## Ra<sub>2</sub>CuO<sub>2</sub>I(0001) (R-3m)
r²SCAN+rVV10 results
remark: may be polar
surface energy: 1.12 J/m²

## layer of GaIn<sub>3</sub>PAs<sub>3</sub> on −1%-strained Ga<sub>2</sub>AsSb, starting with the cation plane
VASP (LAK) results
remark: positive if it keeps its carrier in the second material
valence band offset: 0.505 eV
conduction band offset: -0.0687 eV